Calculated properties

[PBEsol] HfCrNb2C4 (space group C2/m), spins ferromagnetic: density of states within about 0.4 eV of the Fermi level = 0.403 states/eV per atom, spin polarisation near the Fermi level = 15.55 %, largest spin moment on one atom = 1.824 μB
[r²SCAN+rVV10] Co5Mo3 (space group P4/mmm): density of states within about 0.4 eV of the Fermi level = 0.730 states/eV per atom, spin polarisation near the Fermi level = -22.40 %, largest spin moment on one atom = 1.898 μB
[TASK] SeSnTe (space group #156): density of states within about 0.4 eV of the Fermi level = 0.162 states/eV per atom
[HSE06] Hf2Mo3N6Zr (space group #189): density of states within about 0.4 eV of the Fermi level = 0.166 states/eV per atom
[r²SCAN+rVV10] V11Mn (space group Immm): density of states within about 0.4 eV of the Fermi level = 1.379 states/eV per atom
[r2SCAN] Fe5Ru4Si3 (space group #44), in the unit cell of Fe5Co4Si3: density of states within about 0.4 eV of the Fermi level = 0.513 states/eV per atom, spin polarisation near the Fermi level = 31.84 %, largest spin moment on one atom = 2.913 μB
[r²SCAN+rVV10] NiO4V (space group #12), -1.5% axial strain in the [010] direction: density of states within about 0.4 eV of the Fermi level = 0.190 states/eV per atom, spin polarisation near the Fermi level = 91.15 %, largest spin moment on one atom = 0.909 μB
[r2SCAN] FeSe4W (space group #13): density of states within about 0.4 eV of the Fermi level = 0.505 states/eV per atom
[r²SCAN+rVV10] MoNbS8W2 (space group #156), +1.2% axial strain in the [1-100] direction: density of states within about 0.4 eV of the Fermi level = 0.195 states/eV per atom, energy relative to the unstrained cell = 1.668 meV/atom, uniaxial stress, positive in tension = 2.451 GPa
[PBEsol+SOC] Ga5RuU (space group #123): density of states within about 0.4 eV of the Fermi level = 0.852 states/eV per atom, largest spin moment on one atom = 1.293 μB, largest orbital moment on one atom, in size = 1.416 μB
[SG4] BaCaY2O8 (space group Cm): density of states within about 0.4 eV of the Fermi level = 0.843 states/eV per atom
[BEEF-vdW] CoFe9MnPt (space group #139), I4/mmm ordered phase, 0% dissimilar pairs: density of states within about 0.4 eV of the Fermi level = 0.853 states/eV per atom, spin polarisation near the Fermi level = -16.93 %, largest spin moment on one atom = 2.806 μB
[mBEEF] P8SeS5 (space group C2/m): density of states within about 0.4 eV of the Fermi level = 0.134 states/eV per atom
[PBEsol] Sn4Cd2STe5 (space group P3m1), on the lattice of Sn4Ge2STe5: density of states within about 0.4 eV of the Fermi level = 0.232 states/eV per atom
[WC] Ruddlesden–Popper O7Sr3V2 (space group #139), +3.6% axial strain in the [100] direction: density of states within about 0.4 eV of the Fermi level = 0.381 states/eV per atom, spin polarisation near the Fermi level = 36.37 %, largest spin moment on one atom = 0.581 μB
[PBEsol] Ga2Al4N3As3 (space group P3m1), +1.6% uniaxial strain along [1-100]: density of states within about 0.4 eV of the Fermi level = 0.101 states/eV per atom, energy relative to the unstrained cell = 1.320 meV/atom, uniaxial stress, positive in tension = 1.693 GPa
[HSE06] CoMnNi14 (space group #38): density of states within about 0.4 eV of the Fermi level = 0.316 states/eV per atom, spin polarisation near the Fermi level = -26.81 %, largest spin moment on one atom = 3.834 μB
[r²SCAN+rVV10] La5Pb3Zn (space group #193), under biaxial strain of +0.8% in the (0001) plane: density of states within about 0.4 eV of the Fermi level = 1.015 states/eV per atom, energy relative to the unstrained cell = 1.485 meV/atom, mean in-plane stress, positive in tension = 0.919 GPa
[MS-PBEl] MoTa2W9 (space group #164), under biaxial strain of +1.6% in the (11-20) plane: density of states within about 0.4 eV of the Fermi level = 0.395 states/eV per atom
[HISS] C4MoSiW2 (space group #156): density of states within about 0.4 eV of the Fermi level = 0.378 states/eV per atom
[HSE06] MnIr4Ge6 (space group I-42m), on the lattice of MnCo4Ge6: density of states within about 0.4 eV of the Fermi level = 0.116 states/eV per atom, spin polarisation near the Fermi level = -8.99 %, largest spin moment on one atom = 4.454 μB
[LDA] AgAuTe8Tl2 (space group #2): density of states within about 0.4 eV of the Fermi level = 0.526 states/eV per atom
[vdW-DF3-opt1] Y4Ir7Pb6 (space group Im-3m): density of states within about 0.4 eV of the Fermi level = 0.419 states/eV per atom
[TASK] NbMo2O8 (space group P-3m1), on the lattice of CrMo2O8: density of states within about 0.4 eV of the Fermi level = 0.266 states/eV per atom
[PBEsol] Ir2MnTa (space group #47), pressurized to 6 GPa (remark: not the ground state): density of states within about 0.4 eV of the Fermi level = 0.820 states/eV per atom, largest spin moment on one atom = 1.892 μB
[optB88-vdW] AgCu3Hf4Mg4Zn4 (space group #215) (remark: doubtful): density of states within about 0.4 eV of the Fermi level = 0.378 states/eV per atom
[optPBE-vdW] CuFeGa2Ir2Ti2 (space group #23): density of states within about 0.4 eV of the Fermi level = 0.380 states/eV per atom
[PBEsol] FeV15 (space group #65): density of states within about 0.4 eV of the Fermi level = 1.417 states/eV per atom
[rev-vdW-DF2] S2Se5TeZr4 (space group #156), ε_biax = -1.5% in the (0001) plane, all other strains zero: density of states within about 0.4 eV of the Fermi level = 0.220 states/eV per atom, energy relative to the unstrained cell = 4.958 meV/atom, mean in-plane stress, positive in tension = -2.107 GPa
[HSE06] indium monoantimonide (InSb) (space group #63), pressurized to 2 GPa: density of states within about 0.4 eV of the Fermi level = 0.284 states/eV per atom
[SCAN+rVV10] AuCaGaLa (space group #215): density of states within about 0.4 eV of the Fermi level = 0.646 states/eV per atom
[r2SCAN] Ta2Mo8AlNi (space group P-1): density of states within about 0.4 eV of the Fermi level = 0.843 states/eV per atom